Simulation summary

DFT (r2SCAN) predicts that Y<sub>2</sub>O<sub>3</sub> (yttria) (space group Ia-3) (bixbyite-type structure, in tension along [110], other stresses relaxed) has a transverse strain (perpendicular to the load and to [001], at 15% tensile strain) of -2.3 %, a transverse strain (perpendicular to the load and to [001], at 17.5% tensile strain) of -2.8 % and a transverse strain (perpendicular to the load and to [001], at 20% tensile strain) of -3.4 %. r²SCAN+rVV10 gives the reaction H2 → H* + H* (dissociative adsorption) on bare wurtzite ZnO(10-10) (1.34 nm² cell) (remark: charges from the smooth valence density) a Bader charge of the reacting Zn atom at the transition state of 1.20 e and a Bader charge of the reacting O atom at the transition state of -1.21 e.